ordered W₀.₇₅Mo₀.₂₅O₃ (P4mm, no. 99) ((001) plane strained biaxially by +0.75%) was studied in GGA-PBEsol, where its lattice constant a equals 5.360 Å, its lattice constant c equals 7.828 Å, its density equals 6.197 g/cm³, its mean distance to the nearest neighbour equals 1.834 Å, its shortest distance from Mo to its first shell of neighbours equals 1.739 Å and its longest distance from Mo to its first shell of neighbours equals 1.904 Å. GeSiN₂O (P2₁, no. 4) ((001) plane strained biaxially by -2.4%) was studied in GGA-PBEsol, where its lattice constant a equals 5.243 Å, its lattice constant b equals 4.869 Å, its lattice constant c equals 5.426 Å, its density equals 3.868 g/cm³, its mean distance to the nearest neighbour equals 1.692 Å and its shortest distance from Ge to its first shell of neighbours equals 1.758 Å. Within GGA-PBEsol, CdY₂Se₄ (P3m1, no. 156) (P = 1 GPa) is found to have a lattice constant a of 4.629 Å, a lattice constant c of 12.06 Å, a density of 4.495 g/cm³, a mean distance to the nearest neighbour of 2.622 Å, a shortest distance from Se to its first shell of neighbours of 2.477 Å and a longest distance from Se to its first shell of neighbours of 2.881 Å. Within r²SCAN, ordered Ge₁.₅Si₁.₅N₄ (Imm2, no. 44) is found to have a lattice constant a of 5.631 Å, a lattice constant b of 5.654 Å, a lattice constant c of 7.981 Å, a density of 5.414 g/cm³, a mean distance to the nearest neighbour of 1.853 Å and a shortest distance from Si to its first shell of neighbours of 1.790 Å. Within rev-vdW-DF2, Cd₂Si₂P₃I₃ (Cm, no. 8) (P = 2 GPa) is found to have a lattice constant a of 20.57 Å, a lattice constant b of 3.694 Å, a lattice constant c of 6.414 Å, a density of 5.341 g/cm³, a mean distance to the nearest neighbour of 2.582 Å and a shortest distance from Si to its first shell of neighbours of 2.341 Å. Zr₃N₂O₃ (Cmcm, no. 63) ((001) plane strained biaxially by +1.2%) was studied in GGA-PBE, where its lattice constant a equals 4.111 Å, its lattice constant b equals 10.82 Å, its lattice constant c equals 10.62 Å, its density equals 4.918 g/cm³, its mean distance to the nearest neighbour equals 2.138 Å and its shortest distance from O to its first shell of neighbours equals 2.122 Å. Within LDA, InGaAsSb (R3m, no. 160) is found to have a lattice constant a of 4.277 Å, a lattice constant c of 20.93 Å, a density of 5.726 g/cm³, a mean distance to the nearest neighbour of 2.525 Å, a shortest distance from In to its first shell of neighbours of 2.620 Å and a longest distance from In to its first shell of neighbours of 2.797 Å. InAg (P4/mmm, no. 123) was studied in LDA, where its lattice constant a equals 3.040 Å, its lattice constant c equals 4.125 Å, its density equals 9.701 g/cm³, its mean distance to the nearest neighbour equals 2.979 Å, its shortest distance from In to its first shell of neighbours equals 2.979 Å and its longest distance from In to its first shell of neighbours equals 3.040 Å. Within GGA-PBEsol, MgZnSi2N4 (Pc) is found to have a lattice constant a of 5.021 Å, a lattice constant b of 5.264 Å, a lattice constant c of 8.094 Å, a density of 3.990 g/cm³, a mean distance to the nearest neighbour of 1.825 Å and a β of the conventional cell of 128.2 °. Within GGA-PBEsol, Al₂B₃N₅ (C2, no. 5) ((001) plane strained biaxially by -3%) is found to have a lattice constant a of 8.334 Å, a lattice constant b of 3.838 Å, a lattice constant c of 6.015 Å, a density of 3.598 g/cm³, a mean distance to the nearest neighbour of 1.618 Å and a shortest distance from Al to its first shell of neighbours of 1.817 Å. AlGa₂InO₆ (R3, no. 146) (uniaxial strain ε = -1.5% along [0001]) was studied in GGA-PBEsol, where its lattice constant a equals 5.082 Å, its lattice constant c equals 13.37 Å, its density equals 6.284 g/cm³, its mean distance to the nearest neighbour equals 1.929 Å, its shortest distance from Ga to its first shell of neighbours equals 1.941 Å and its longest distance from Ga to its first shell of neighbours equals 2.087 Å. Ge2Y2Te5 (P-3m1) was studied in rev-vdW-DF2, where its lattice constant a equals 4.297 Å, its lattice constant c equals 17.39 Å, its density equals 5.738 g/cm³, its mean distance to the nearest neighbour equals 2.990 Å, its shortest distance from Y to its first shell of neighbours equals 2.966 Å and its longest distance from Y to its first shell of neighbours equals 3.209 Å.